First-principles data

| Crystal | Symmetry | Theory | Number of electrons in occupied 5d states per La atom | VBM-referenced center of mass of the occupied La 5d partial DOS [eV] | Number of electrons in occupied 4f states per La atom | VBM-referenced center of mass of the occupied La 4f partial DOS [eV] | Number of electrons in occupied 3d states per Ni atom | VBM-referenced center of mass of the occupied Ni 3d partial DOS [eV] |
|---|---|---|---|---|---|---|---|---|
| La2Ni2O5 | C2/c | r2SCAN+U | 1.2 | -3.10 | 0.2 | -2.15 | 8.3 | -2.40 |